Computed values

compound & space group & case & method & remark & result & expt. \\
\hline
BSe & R-3m, No. 166 & two-dimensional (2D) nanosheet, 2 ML & HSE12 & - & share of 589 nm light that the free film absorbs 0.000 %; share of 193 nm light that the free film absorbs 29.27 % & - \\
Li2TeI6 & R-3 & sheet, 2 layers & MGGAC & - & ionization energy 6.86 eV & - \\
CoCu4Al5 & C2/m & - & HISS & - & density of states within about 0.2 eV of the Fermi level 0.235 states/eV per atom & - \\
SrPd3Au2 & P6/mmm, No. 191 & neutral point defect Pd_i, 36-atom supercell, elemental reference states & mBEEF & doubtful: it includes the strain energy of another functional's geometry & defect formation energy 0.87 eV & - \\
NbW3Mo2 & P4/mmm, No. 123 & point defect Hf_W (next to 8 W), sublattice concentration 1/12 & GGA-PBEsol & - & density of states within about 0.4 eV of the Fermi level 0.461 states/eV per atom & - \\
HfAuIn & P-6m2, No. 187 & point defect Ag_Au, sublattice concentration 1/12 & SevenNet-l3i5 (machine-learned potential) & - & substitution energy 0.48 eV & - \\
Cr8BC3 & C2, No. 5 & - & r²SCAN & - & theoretical band gap 0.00 eV & - \\
SrCu2Sn & R-3m, No. 166 & (11-20) slab, d_slab = 4.4 Å & HSE06 & doubtful: this k-mesh is coarse for a metal & ionization energy 3.63 eV & - \\
BaTiO3 & C2/c, No. 15 & (001) slab, d_slab = 8.9 Å & r2SCAN+D3(BJ)-ATM & - & electron affinity 1.50 eV & BaTiO3 (P4mm): electron affinity 3.82 eV \\
CaMg5Pt6 & Cmmm, No. 65 & point defect Cd_Mg (site 2 of 3), sublattice concentration 1/15 & HSE06 & doubtful: it includes the strain energy of another functional's geometry & substitution energy 0.75 eV & - \\
VTiSi4 & F222 & (110) surface, 6.0 Å film & GGA-PBEsol & - & work function 4.31 eV & - \\
ZrS3 & P21/m, No. 11 & - & rev-vdW-DF2 & - & bulk modulus 42 GPa & - \\
Ni8N & Fm-3m & (111) surface, 8.2 Å film & HSE06 & doubtful: the cells may be in different spin or electronic states, so their differences needn't come from the stated change & density of states within about 0.2 eV of the Fermi level 0.184 states/eV per atom; spin polarisation near the Fermi level -0.78 % & - \\
Mn8Si & I4/mmm, No. 139 & (110) slab, d_slab = 15.6 Å & GGA-PBEsol & doubtful & work function 4.84 eV & - \\
Ca6SeTe5 & C2/m, No. 12 & - & SOGGA11 & - & elastic Debye temperature 244.4 K & - \\
CrRh2 & I4/mmm, No. 139 & (101) slab, d_slab = 12.9 Å & GGA-PBEsol & - & theoretical band gap 0.00 eV & - \\